Compound & Space group & System & Functional & Modulus of rigidity [GPa] & Young's modulus E [GPa] & measured \\
\hline
AlB2-type ZrB$_{2}$ & No. 191 & - & PBE & 231 & 524 & shear modulus 220 GPa (ceramic, >95% dense), Young's modulus 503 GPa (297 K) \\
Nb4MoC5 & I4/m & - & PBE & 194 & 481 & - \\
NiHg$_{4}$ & No. 229 & spin-restricted & r²SCAN+rVV10 & 37 & 96 & - \\
PtAu$_{7}$In$_{2}$ & No. 12 & spin-restricted & r²SCAN & 23 & 65 & - \\
GdB$_{4}$ & No. 127 & - & r²SCAN & 155.1 & 362 & Young's modulus 380 GPa \\
LuAcWO$_{6}$ & No. 182 & - & r²SCAN & 44 & 118 & - \\
Ni$_{2}$ZrS$_{4}$ & No. 88 & - & r²SCAN & 43 & 115 & - \\
GdScB$_{4}$C$_{4}$ & No. 83 & - & r²SCAN & 119 & 294 & - \\
RaB$_{6}$ & No. 221 & spin-restricted & PBE & 133 & 305 & - \\
magnesite (MgCO$_{3}$) & No. 167 & - & r²SCAN & 72 & 179 & shear modulus 68 GPa (magnesite), Young's modulus 169.7 GPa (magnesite) \\
VSiAs & No. 129 & - & r²SCAN & 123 & 293 & - \\
Ba$_{3}$Ir$_{7}$Zn$_{4}$In$_{4}$ & No. 65 & - & r²SCAN & 40 & 108 & - \\
ScIn$_{9}$ & No. 12 & - & r²SCAN & 18 & 49 & - \\
Li$_{2}$IrP & No. 194 & - & r²SCAN & 27 & 73 & - \\
CeN & No. 225 & - & PBE & 76.3 & 194 & - \\
MgCuGa & No. 74 & - & r²SCAN & 48.7 & 123 & - \\
Zr$_{6}$Co$_{2}$Cu & No. 140 & - & r²SCAN & 21 & 59 & - \\
NaLuCr$_{2}$O$_{8}$ & No. 119 & - & r²SCAN & 38 & 100 & - \\
GdIr$_{2}$ & No. 194 & - & r²SCAN & 86 & 227 & - \\
TaNbCo$_{2}$B$_{4}$ & No. 26 & - & r²SCAN & 189 & 471 & - \\
Lu$_{2}$CoCrO$_{6}$ & No. 14 & - & r²SCAN+U & 108 & 276 & - \\
BaYCuTe$_{3}$ & No. 63 & - & r²SCAN+rVV10 & 21 & 55 & - \\
BaAlBO4 & P31c & - & r²SCAN & 55.6 & 145 & - \\
BeB$_{2}$Se$_{4}$ & No. 82 & - & r²SCAN & 62 & 147 & - \\
Mn$_{3}$N$_{2}$ & No. 139 & - & PBE & 104 & 233 & - \\
Ti$_{3}$Ni$_{3}$BeSi$_{2}$ & No. 189 & - & r²SCAN & 78 & 203 & - \\
InAlO$_{3}$ & No. 160 & - & r²SCAN & 96 & 249 & - \\
K2W3Mo3Te6 & P21/m & - & r²SCAN+rVV10 & 23 & 57 & - \\
BaMg$_{2}$Al$_{2}$N$_{4}$ & No. 83 & - & PBE & 79 & 194 & - \\
Zr$_{2}$NiIn$_{8}$ & No. 123 & - & r²SCAN & 26.4 & 72 & - \\
cubic CsSrCl3 & Pm-3m & no spin & r²SCAN & 12 & 30 & - \\
ScRhAs & No. 189 & - & r²SCAN & 66 & 174 & - \\